Formula  Case  Functional  Remark  Shortest bond length Ga-N [Å]  Longest bond length Ga-N [Å]  Bond length Ga-Cl (to the adsorbate) [Å]
clean GaN(10-10)  surface Ga atom (bonded to 3 N, and to Cl of the adsorbate; 0.1 Å above the adsorbate-free surface's top heavy atom) beside reacted Cl2 (split into Cl (on N) and Cl (on Ga)), surface concentration Γ = 1.01 nm⁻²  r2SCAN+rVV10  other products may be lower  1.94  2.00  2.15